Calculated properties

GaCs₃O₃ (space group C2/m); r2SCAN; atomic volume: 23.4 A^3/atom
Al₄Zn₂Zr₃ (space group C2/m); r2SCAN; atomic volume: 17.6 A^3/atom
Rh₂NiTa (space group P4/mmm); r2SCAN; atomic volume: 13.7 A^3/atom
Ru₂W₃V₄ (space group P3̄m1); r2SCAN; atomic volume: 14.1 A^3/atom
InTl₃F₄ (space group Pmn2₁); r2SCAN+rVV10; atomic volume: 20.1 A^3/atom
Y3FeAl3Ge2 (space group P-62m); r2SCAN; atomic volume: 19.5 A^3/atom
AlCu₂Y (space group R3̄m); r2SCAN; atomic volume: 17.5 A^3/atom
Pt₄Ti₃Si₄ (space group Immm); r2SCAN; atomic volume: 15.2 A^3/atom
LaBC (space group P2₁2₁2₁); r2SCAN; atomic volume: 15.7 A^3/atom
ZrPbTl₂Te₄ (space group C2/c); r2SCAN+rVV10; atomic volume: 33.3 A^3/atom
IrTbGe (space group Pnma); r2SCAN; atomic volume: 18.7 A^3/atom
Ac₂CeCs₃Te₆ (space group C2/m); r2SCAN+rVV10; atomic volume: 44.4 A^3/atom